First-principles data

- Hf₂TaVS₄Se₄ (C2/m): rVV10 bulk modulus 37 GPa